Cs2LaBiSe4 (space group P2/m), Zn substituting for Bi, 1 in 4 by r2SCAN meta-GGA → cell length a 7.599 Å, cell length b 4.473 Å, length of lattice vector c 8.800 Å, avg. dopant–NN distance (6 neighbors) 3.227 Å, atomic volume change ΔΩ/Ω_0 0.838 %
Hf₃CSb (space group Cmcm, No. 63), oxygen dopant on a carbon site (O_{C}), 1 in every 6 substituted by r2SCAN meta-GGA → cell length a 3.527 Å, cell length b 11.46 Å, length of lattice vector c 8.846 Å, avg. dopant–NN distance (6 neighbors) 2.341 Å, atomic volume change ΔΩ/Ω_0 -0.529 %
RuO2 (space group P42/mnm), Pd substituting for Ru, 1 in 8 by r2SCAN meta-GGA → cell length a 4.493 Å, length of lattice vector c 3.107 Å, avg. dopant–NN distance (6 neighbors) 2.038 Å, atomic volume change ΔΩ/Ω_0 0.601 %
Y₂C₃N₆ (space group C2/m, No. 12), ruthenium dopant on an yttrium site (Ru_{Y}), 1 in every 6 substituted by r2SCAN meta-GGA → cell length a 14.48 Å, cell length b 3.669 Å, length of lattice vector c 5.191 Å, atomic volume change ΔΩ/Ω_0 -2.723 %
Ti₂ZnN MAX phase, molybdenum dopant on a titanium site (Mo_{Ti}), 1 in every 16 substituted by r2SCAN meta-GGA → cell length a 2.997 Å, length of lattice vector c 13.34 Å, avg. dopant–NN distance (3 neighbors) 2.123 Å, atomic volume change ΔΩ/Ω_0 -0.291 %
ramsdellite TiO2 (space group Pnma), P substituting for O (site 1 of 2), 1 in 16 by r2SCAN meta-GGA → cell length a 9.537 Å, cell length b 2.981 Å, length of lattice vector c 5.066 Å, avg. dopant–NN distance (3 neighbors) 2.395 Å, atomic volume change ΔΩ/Ω_0 5.793 %
Cu₂CdGeSe₂Te₂ (space group C2, No. 5) by r2SCAN meta-GGA → cell length a 12.90 Å, cell length b 5.988 Å, length of lattice vector c 5.975 Å
TaWMo₃S₁₀ (space group Cm, No. 8) by r²SCAN+D3(BJ) → cell length a 12.25 Å, cell length b 3.210 Å, length of lattice vector c 14.32 Å, theoretical density 5.978 g/cm^3, avg. NN distance r_NN 2.405 Å, conventional unit cell angle β 106.2 degrees
Ti₅As₂S (space group Pbam, No. 55), oxygen dopant on a sulfur site (O_{S}), 1 in every 4 substituted by r2SCAN meta-GGA → cell length a 6.783 Å, cell length b 10.08 Å, length of lattice vector c 3.577 Å, avg. dopant–NN distance (6 neighbors) 2.157 Å, atomic volume change ΔΩ/Ω_0 -2.327 %
Pd₂AgSn₄ (space group R3̄m, No. 166), arsenic dopant on a tin site (As_{Sn}) (10-fold site), 1 in every 16 substituted by r2SCAN meta-GGA → cell length a 4.373 Å, length of lattice vector c 27.75 Å, avg. dopant–NN distance (10 neighbors) 3.004 Å, atomic volume change ΔΩ/Ω_0 -0.861 %
Ga₄PAs₂Sb (space group Pm, No. 6), silicon dopant on an arsenic site (Si_{As}) (site 1 of 2), 1 in every 8 substituted by r2SCAN meta-GGA → cell length a 6.989 Å, cell length b 4.026 Å, length of lattice vector c 7.063 Å, avg. dopant–NN distance (4 neighbors) 2.393 Å, atomic volume change ΔΩ/Ω_0 -0.419 %
TiCu3Zn4 (space group P4/mmm), Au substituting for Cu (site 2 of 3), 1 in 12 by r2SCAN meta-GGA → cell length a 3.962 Å, length of lattice vector c 6.827 Å, avg. dopant–NN distance (12 neighbors) 2.772 Å, atomic volume change ΔΩ/Ω_0 1.346 %
WPd₉Zn₂ (space group P4/mmm, No. 123), gold dopant on a palladium site (Au_{Pd}) (site 3 of 4), 11.1% Au-doped by r2SCAN meta-GGA → cell length a 3.913 Å, length of lattice vector c 11.64 Å, avg. dopant–NN distance (12 neighbors) 2.787 Å, atomic volume change ΔΩ/Ω_0 1.291 %
Cd₇S₆Se (space group P1, No. 1), zinc dopant on a cadmium site (Zn_{Cd}) (site 4 of 7), 1 in every 14 substituted by r2SCAN meta-GGA → cell length a 4.156 Å, cell length b 9.276 Å, length of lattice vector c 10.19 Å, avg. dopant–NN distance (4 neighbors) 2.368 Å, atomic volume change ΔΩ/Ω_0 -1.858 %
Tl₂Hg₃Se₄ (space group C2/c, No. 15) by r2SCAN meta-GGA → cell length a 12.28 Å, cell length b 6.965 Å, length of lattice vector c 13.66 Å
CaMgGa₂Al, (100) film, thickness ≈ 11 Å by DFT (PBEsol) → cell length a 4.251 Å, cell length b 11.38 Å, avg. NN distance r_NN 2.690 Å, z_max − z_min of the atomic positions 9.033 Å
TaW₄MoN₆ (space group P6̄m2, No. 187) by r2SCAN meta-GGA → cell length a 2.872 Å, length of lattice vector c 17.26 Å
AlB₂ (space group P6/mmm, No. 191), rhodium dopant on an aluminum site (Rh_{Al}), 1 in every 18 substituted by r2SCAN meta-GGA → cell length a 2.998 Å, length of lattice vector c 3.257 Å, avg. dopant–NN distance (12 neighbors) 2.409 Å, atomic volume change ΔΩ/Ω_0 -0.050 %
rock-salt PbS by r2SCAN meta-GGA → cell length a 5.975 Å, theoretical density 7.451 g/cm^3, avg. NN distance r_NN 2.987 Å, min. internuclear distance 2.987 Å [measured: a = 5.94 Å (300 K), density = 7.6 g/cm³ (rock salt, 300 K)]
post-perovskite MgGeO₃, niobium dopant on a magnesium site (Nb_{Mg}), 1 in every 6 substituted by r2SCAN meta-GGA → cell length a 2.875 Å, cell length b 9.510 Å, length of lattice vector c 6.972 Å, avg. dopant–NN distance (8 neighbors) 2.272 Å, atomic volume change ΔΩ/Ω_0 4.865 %
Fe2Co3Ge (space group P-3m1), Cr substituting for Fe (site 2 of 3), 1 in 12 by DFT (PBEsol) → cell length a 3.976 Å, length of lattice vector c 9.808 Å, avg. dopant–NN distance (8 neighbors) 2.488 Å, atomic volume change ΔΩ/Ω_0 0.273 %
VCo5Zn2 (space group I4/mmm) by DFT (PBEsol) → cell length a 3.592 Å, length of lattice vector c 13.47 Å
CsTlBr₂ (space group R3̄m, No. 166), chlorine dopant on a bromine site (Cl_{Br}), 1 in every 14 substituted by r2SCAN meta-GGA → cell length a 4.934 Å, length of lattice vector c 24.09 Å, avg. dopant–NN distance (6 neighbors) 3.407 Å, atomic volume change ΔΩ/Ω_0 -0.850 %
Ca₅Cu₂Cd (space group I4/mcm, No. 140) by r2SCAN meta-GGA → cell length a 7.885 Å, length of lattice vector c 14.76 Å